formula	symmetry	system	theory	theoretical smallest direct gap [eV]	experiment
monoclinic scandium indium gallium nitride (Sc₃In₃Ga₂N₈)	P2/m	-1.2% biaxial strain in the (010) plane	HSE	2.697	-
orthorhombic lithium oxide (Li₂O)	Pnma	+0.5% uniaxial strain along [010]	HSE	7.459	-
Cs3Ag2AuCl6	C2/m	-	rev-vdW-DF2	3.322	-
RbCa2Cl5	Immm	+1.2% shear strain between [010] and [100]	r²SCAN	5.466	-
rhombohedral ordered Cd₀.₇₅Hg₀.₂₅Te	R3m	-	r²SCAN-L	0.453	Cd0.75Hg0.25Te (alloy, F-43m): optical gap 1.15 eV (film, electrodeposited as x = 0.72, annealed at 300 C with Hg loss, optical absorption)
rhombohedral TaS₂H	R3m	-	LDA (VWN)	2.090	-
rhombohedral SnGeSeTe	R3m	at 1 GPa	TASK	0.803	-
trigonal indium gallium aluminum arsenide (InGa₂Al₃As₆)	P3m1	-	DD-RSH-CAM	1.473	-
chalcopyrite AgGaSe₂	I4̄2d	-	HSE	1.395	band gap 1.81 eV (298 K, direct)
Pb2HgSn3Se6	C2/m	-3% uniaxial strain along [010], other dimensions held	HSE	0.643	-
trigonal InGa₃Te₃Se	P3m1	+1.5% biaxial strain in the (0001) plane	DSH	1.228	-
orthorhombic PbGe₃O₈	Cmmm	-	HSE	2.145	-